Simulation summary

Calculations on pyrite IrO2 with EV93 yield a DOS within ~0.4 eV of EF of 0.628 states/eV per atom.

With DFT (PBEsol), we obtain for a silicon substitutional on oxygen in rutile SnO2 (1 of 16 replaced) a ΔE_sub of 5.88 eV.

With DFT (PBEsol), we obtain for a neutral gallium antisite on the arsenic site in ordered Ga0.2Al0.8P0.8As0.2 (R3m) (70-site supercell) a mean radial shift ⟨Δr⟩ of the defect's first neighbours (negative if inward) of 0.015 Å and a maximum host-atom displacement Δr_max of 0.136 Å.

With DFT (PBEsol), we obtain for a nickel substitutional on silicon in CrB-type ZrSi (1 of 12 replaced) a DOS within ~0.4 eV of EF of 0.445 states/eV per atom.

With HSE06@PBE, we obtain for a LaSO(110) slab (Cmce) (8.0-Å-thick slab) an ionization potential of 4.38 eV.

With DFT-LDA, we obtain for an Al3La3Si(010) slab (Imm2) (8.8-Å-thick slab) a DOS within ~0.2 eV of EF of 0.957 states/eV per atom.

With DFT (PBEsol), we obtain for a carbon substitutional on nitrogen in Ga2V3N (P4132) (x_C = 25%) a DOS within ~0.4 eV of EF of 0.607 states/eV per atom.

Calculations on a RhCu2Se4(001) slab (P2/m) (11.4-Å-thick slab) with HSE06 hybrid DFT yield a DOS within ~0.2 eV of EF of 0.267 states/eV per atom.

Calculations on ScSbS3 (P21/m) with HSE03 yield a theoretical band gap of 1.14 eV.

Calculations on BiGaCsH (P3m1) with r2SCAN meta-GGA yield a lowest zone-center optical phonon frequency (negative if imaginary) of 57.00 cm⁻¹.

With DFT-LDA, we obtain for a (10-10) film of Sr2NiCu (about 7 Å thick (on the ordered crystal's own axes), with Ag for the outermost Cu) (remark: doubtful) a DOS within ~0.2 eV of EF of 0.734 states/eV per atom.

With HSE06 hybrid DFT, we obtain for a (010) film of AuAsTe (about 8 Å thick (on the ordered crystal's own axes), with Sb for the outermost As) a theoretical band gap of 0.00 eV.